Simulation summary

amorphous In-Ga-O with In:Ga = 2:1, In atom (bonded to 6 O at 2.10 to 2.43 Å), quenched sample no. 8, free of defects | r2SCAN with semicore states (remark: such values missed their lab check, which had only other elements; a learned potential made the glass) | quadrupole coupling C_Q of ¹¹⁵In -220 MHz